crystal & space group & method & result \\
\hline
monoclinic BaPuO2(TeO3)2 & C2/m & r2SCAN+rVV10 & effective hole mass parallel to b 8.2 m0; hole effective mass mh* at 9° from the (100) normal 27 m0; hole mass 9° off the c-axis 30 m0 \\
Tl2NbBr4F2 & I4/mmm & r2SCAN+rVV10 & electron mass m* in the basal (ab) plane 9.7 m0; electron m* (∥ c) 9.8 m0 \\
SrSiS3 & C2/m & DFT-r2SCAN & computed dE_g^dir/d ln V -0.35 eV; bulk modulus under hydrostatic loading 34.9 GPa \\
monoclinic LaZnB5O10 & P2_1/c & DFT-r2SCAN & K0 160 GPa \\
NaAgFeF6 & P42nm & r2SCAN+U & Ag magnetic moment -0.56 Bohr magnetons; Fe magnetic moment 4.02 Bohr magnetons \\
orthorhombic Hf2Co5B4 & Fmmm & DFT-r2SCAN & atomic volume 10 Å3/atom \\
triclinic Bi3IrO7 & P-1 & DFT-r2SCAN & 6s-projected local density of states at the Fermi level per eV per bismuth atom 0.022; 6p-projected local density of states at the Fermi level per eV per bismuth atom 0.024; 5d-projected local density of states at the Fermi level per eV per iridium atom 0.43; 2p-projected local density of states at the Fermi level per eV per oxygen atom 0.071 \\
orthorhombic ordered Ba0.5Ca0.5O & Pnma & r2SCAN shifted to the HSE06 gap & n∞ 1.90; electronic dielectric constant 3.61; RI at 589 nm 1.94; birefringence in the long-wavelength limit 0.029; birefringence Δn at 589 nm 0.032; Vd 34 \\
monoclinic Na2Bi(CO3)(PO4) & P2_1/m & DFT-r2SCAN & computed smallest same-k valence-to-conduction gap with SOC 3.65 eV \\
RbPbCuBr4 & P21/m & r2SCAN+rVV10 & computed smallest same-k valence-to-conduction gap with SOC 1.83 eV \\
orthorhombic BaSrCuO3 & Imm2 & r2SCAN shifted to the HSE06 gap & n∞ 2.19; electronic dielectric constant 4.79; RI at 589 nm 2.38; birefringence in the long-wavelength limit 0.700; birefringence Δn at 589 nm 1.072; E_onset (direct absorption, α = 1/μm) 3.23 eV \\
orthorhombic Co5Ni6Ir & Immm & DFT-r2SCAN & density of states at the Fermi energy 0.63 per eV per atom \\
orthorhombic Ti2VIr3 & Pmmm & DFT-r2SCAN & atomic volume 15 Å3/atom \\
orthorhombic Ag2MgCr2O8 & Amm2 & DFT-r2SCAN & energy above the convex hull 91 meV atom⁻¹; cohesive energy Ec 4.45 eV/atom; theoretical density 4.37 g/cc \\
triclinic K2CoCr4O14·2H2O & P-1 & r2SCAN+U & hole effective mass at 7° from the normal to the ac plane 36 m0 \\
rhombohedral LuCoO2 & R-3m & r2SCAN+U & formation enthalpy -2.5 eV/atom \\